Formula  Space group  Theory  Result
cubic Laves phase HfZn2  -  r²SCAN  Hf magnetic moment 0.61 Bohr magnetons
CsRb3In2I6  C2/m  r2SCAN+rVV10  formation energy from the elements -1.28 eV atom⁻¹
Bi1 Ho2 Te6 Tl3  C2/m  r2SCAN+rVV10  mean atomic volume 34.1 Å3/atom
C14H28Cu2O20  P-1  r2SCAN+rVV10  J_s 0.044 T